Calculated properties

* rock-salt ScN [Fm-3m], Ta substituting for Sc, 1 in 16: DFT-PBE density of states within about 0.4 eV of the Fermi level 0.113 states/eV per atom
* ordered Hf0.5Ti0.5Si0.5Ge0.5 [Pmmm, no. 47], Ga dopant on a Ge site (Ga_{Ge}), dopant: Ga, 25%: DFT-r2SCAN density of states within about 0.4 eV of the Fermi level 0.489 states/eV per atom
* ordered LiMg0.75Cd0.25 [R-3m, no. 166], In dopant on a Mg site (In_{Mg}) (8-fold site), 1 out of 12: DFT (LDA) density of states within about 0.4 eV of the Fermi level 0.354 states/eV per atom
* TaW3Si8 [C2/m, no. 12], neutral Si-site vacancy (V_{Si}) (site 2 of 4), calculated in a cell of 36 atoms: DFT-PBE density of states within about 0.4 eV of the Fermi level 0.304 states/eV per atom
* TaCu [R-3m, no. 166], neutral antisite Cu on the Ta sublattice (Cu_{Ta}), calculated in a cell of 32 atoms: DFT-PBE density of states within about 0.4 eV of the Fermi level 0.732 states/eV per atom
* AuCu3Sn4 [P2/m, no. 10], Al dopant on a Sn site (Al_{Sn}) (next to 2 Au and 4 Cu), 1 out of 16: DFT-r2SCAN density of states within about 0.4 eV of the Fermi level 0.334 states/eV per atom
* LiFeAs (lithium iron arsenide) [P4/nmm, no. 129]: DFT-PBE density of states within about 0.4 eV of the Fermi level 0.625 states/eV per atom, spin polarisation near the Fermi level -30.91 %, largest spin moment on one atom 0.382 μB
* WSiC2 [P3m1, no. 156], P dopant on a C site (P_{C}) (next to 3 Si and 1 W), dopant: P, 6.25%: DFT-PBEsol density of states within about 0.4 eV of the Fermi level 0.315 states/eV per atom